DFT results

In2AlN3 (Cmc21), +2.25% biaxial strain in the (100) plane, other dimensions held by HSE06@PBE -> calculated E_gap 1.43 eV
K3Cl2I (P-6m2, no. 187) by r2SCAN meta-GGA -> mh* (harmonic average over directions) 1.056 m_0
Nb3W3PtAl (R3, no. 146) by WC -> average DOS within approximately ±0.2 eV of the Fermi level 1.171 states/eV per atom
ordered Mg0.5Cd0.5S (R-3m, no. 166), -1.6% [11-20] uniaxial strain by DFT (PBE) -> mean atomic volume 19.2 Å3/atom
HfN (P63mc) by DFT (PBEsol) -> average DOS within approximately ±0.2 eV of the Fermi level 0.702 states/eV per atom, average Fermi velocity 3.936 10⁵ m/s
MnFe2Co2Ni7 (Pmmm, no. 47), -3% biaxial (001) strain at constant perpendicular cell length by MEAM (force field) -> energy difference ΔE with respect to the unstrained lattice 28.98 meV per atom, average in-plane stress (tensile positive) -14.81 GPa
clausthalite (lead selenide), -0.5% biaxial strain parallel to (111) by DFT (PBEsol) -> energy difference ΔE with respect to the unstrained lattice 0.342 meV per atom, average in-plane stress (tensile positive) -0.367 GPa
Fe5CoPtNi (P4/mmm, no. 123) by DFT (PBEsol) -> lattice parameter a 3.582 Å, c-axis length 7.233 Å, ρ_calc 10.59 g/cc, mean distance to the closest neighbouring atom 2.478 Å
HgCdTe2 (P-4m2) by PET-OMat-S (machine-learned potential) -> enthalpy of formation -0.31 eV/atom
Pd3Ni3GeSi2 (P-6, no. 174), +0.5% biaxial strain parallel to (0001) by SCAN -> average DOS within approximately ±0.2 eV of the Fermi level 0.252 states/eV per atom
SbNiO3 (R-3c, no. 167) by revPBE -> enthalpy of formation -0.71 eV/atom
Pb2HfNbO6 (P4/mmm) by WC -> average DOS within approximately ±0.2 eV of the Fermi level 0.367 states/eV per atom
Hf3S4Se2 (P-3m1, no. 164) by HSE06 hybrid DFT -> calculated Eg^dir 1.733 eV
chalcopyrite zinc germanium phosphide (I-42d, no. 122), +0.5% [001] uniaxial strain by DFT (PBEsol) -> mh* (harmonic average over directions) 0.220 m_0, energy difference ΔE with respect to the unstrained lattice 0.132 meV per atom, tension-positive uniaxial stress 0.464 GPa [expt.: unstrained ZnGeP2 (chalcopyrite, I-42d): hole mass = 0.5 m_e]
CdZn2O3 (Cm), +2.4% biaxial strain in the (001) plane by DFT (PBE) -> calculated Eg^dir 0.145 eV
SnSiSSe3, sheet by r²SCAN+D3(BJ) (remark: doubtful) -> valence band maximum below the vacuum level 5.83 eV